First-principles data

| compound | system | method | remark | binding energy per interface between layers [meV Å⁻²] |
|---|---|---|---|---|
| 6-layer stack of BN in Ab Bc Ca Ab Ca Bc stacking | stacking sequence read from the bottom up, capital letters denote anions | rev-vdW-DF2 | not checked against measurements; this method probably binds layers somewhat too strongly | 21.41 |